1. Mg2Zn2H5F3 (space group Cm): RPBE (remark: doubtful: it includes the strain energy of another functional's geometry) energy of mixing from MgZnF4 and MgZnH4 in the P-421m structure 0.284 meV/atom